[ωB97M-V//PBE0-D3(BJ)] gas-phase reaction GeMe3(OEt) → GeMe3(OH) + C2H4 (remark: not checked against measurements): heat of reaction at 298 K (ΔH, negative if exothermic) = 57.5 kJ mol⁻¹, Gibbs free energy change of the reaction at 298 K and 1 bar = 9 kJ mol⁻¹, Gibbs free energy change of the reaction at 500 K and 1 bar = -26 kJ mol⁻¹, Gibbs free energy change of the reaction at 700 K and 1 bar = -61 kJ mol⁻¹
[ωB97M-V//ωB97X-D3(BJ)] gaseous GaMe2(OH), name: hydroxodimethylgallium (remark: the ion is at best metastable): Ga 4p weight in the excess-electron MO of the relaxed anion = 42 %, Ga 4s weight in the excess-electron MO of the relaxed anion = 18 %, C 2p weight in the excess-electron MO of the relaxed anion = 7 %, H 1s weight in the excess-electron MO of the relaxed anion = 7 %, O 2p weight in the excess-electron MO of the relaxed anion = 6 %, C 2s weight in the excess-electron MO of the relaxed anion = 4 %
[ωB97M-V//ωB97X-D3(BJ)] gaseous Ru(PhEt)(cod), name: (1,5-cyclooctadiene)(ethylbenzene)ruthenium: E(cation//cation) − E(cation//neutral) = -0.70 eV
[r2SCAN+rVV10] Ge-substituted Pca2₁ Hf0.5Zr0.5O2, 6.25% of cation sites, (111) layer biaxially strained by +2%, one Hf15Zr15Ge2O64 quasirandom cell, no configurational averaging: effective CN of Ge = 5.6, average first-shell bond length of Ge = 1.922 Å, effective CN of Hf = 6.3, average first-shell bond length of Hf = 2.119 Å, effective CN of Zr = 6.4, average first-shell bond length of Zr = 2.141 Å
[HSE06] silicon, Va_Si-H_i pair, net magnetization 0 μB (q = +1), 1 μB (q = 0): trap level Et − Ev (1+/0) = 0.19 eV, trap depth Ec − Et (1+/0) = 0.95 eV
[RPBE//rev-vdW-DF2] elementary step Mo(C2H5)F2* + * → MoF2* + C2H5* on Mo(110): Ea from the adsorbed reactant = 0.60 eV
[r2SCAN+rVV10] Ge-substituted Pca2₁ ZrO2, 6.25% of cation sites, (111) layer biaxially strained by 0%, one Zr30Ge2O64 quasirandom cell, no configurational averaging: average Bader charge per Ge atom = 2.52 e, average Bader charge per Zr atom = 2.69 e, average Bader charge per O atom = -1.34 e
[r2SCAN+rVV10//rev-vdW-DF2] Hf2Al in I4/mcm: formation energy per atom = -0.3 eV per atom
[RPBE ΔSCF on r2SCAN+rVV10 geometries] bare NiSi(010), in the setting Pnma, whose b is the shortest axis, surface Ni atom (bonded to 5 Si, and to Cl of the adsorbate; level with the adsorbate-free surface's top heavy atom) beside intact adsorbed MoCl5, coverage 0.89 per nm² (remark: its lab check passed, but had no case like this; the thin slab distorts; the surface is metastable, as it has a lower form; partly dissociated, with a bond stretched by over 18%; its calibration, in a metal, may not carry over; at best metastable, as a reacted form is lower): Ni 2p3/2 core-level binding energy relative to EF (calibrated against one experimental peak) = 852.60 eV
[optB88-vdW//rev-vdW-DF2] Si2H6(ads) → SiH3SiH2(ads) + H(ads) on acetylacetonate-covered Rh(111) (1.9 ligands/nm²), 1.57 nm² cell, acac: acetylacetonate (remark: not checked against measurements; an adsorbed state may be short-lived; only a state on top of the layer, and a chemisorbed one may have been missed; it may split as it lands; a bond is so stretched that an adsorbate may be little more than its pieces): ΔE_rxn (species adsorbed separately) = -3.64 eV
[HSE06] O2 on S's site in free-standing monolayer 1T-HfS2 (remark: a shallow level, mostly set by the cell's size; depends on the cell's size; one charge is never the lowest in HSE06 (negative U); such values missed their lab check): trap level Et − Ev (1−/2−) = 0.66 eV, trap depth Ec − Et (1−/2−) = 1.53 eV, vacuum-referenced (-1/-2) charge transition level = -6.40 eV
[ωB97M-V/C-PCM//B3LYP-D4] the aqueous cleavage of the Ge-Si bond of Ge(OSiH3)(SiH3)2-SiH3 (a cluster model of SiGe under its native oxide) by HF, 3 further explicit waters, etchant at 1 mol/L, direct path with no adduct (remark: this method missed its lab check; the change with temperature is unreliable; ωB97M-V's barriers for Ge and SiGe are far above those from measured etch rates): common logarithm of the transition-state theory (TST) rate per bond per second in 1 molar etchant at 80 °C = -12.9
[rev-vdW-DF2] bare W(110), ordered monolayer of the thiol C6H5F9S (R-SH → RS* + ½ H2, R = 1H,1H,2H,2H-perfluorohexyl) (remark: this kind of calculation missed its lab check): energetically most favorable coverage on a per-molecule basis (out of 2.36, 2.83 and 3.54) = 2.36 molecules/nm²
[HSE06] zinc selenide, Sb_Se (remark: not checked against measurements): ZPL of the conduction-band-to-defect transition (initial charge state 0) = 1.44 eV, dFC (electron capture, initial charge state 0) = 0.40 eV, average phonon energy for electron capture in charge state 0 = 24 meV, lower bound to the Huang-Rhys S factor for electron capture at a centre in charge state 0 = 16.7, classical barrier for nonradiative electron capture in the 0 charge state = 0.66 eV, emission peak energy for radiative electron capture in charge state 0 = 1.03 eV
[HSE06] In-substituted wurtzite Al0.75Sc0.25N (12.5% cation-site substitution), cell and ions relaxed to zero stress, single Al30Sc12In6N48 SQS cell (remark: the same calculation in r2SCAN+rVV10 missed its lab check): electronic dielectric constant in the basal plane = 4.82, optical dielectric constant along the c-axis = 5.02
[HSE06] interstitial O2 molecule in a-InGaO with In:Ga = 1:1, void-adjacent site where it sits as triplet O2 in charge state 0, neither O bonded to a metal (remark: a learned potential made the glass; not checked against measurements, and a related check on crystals missed; one site in one model): effective correlation energy U = 0.04 eV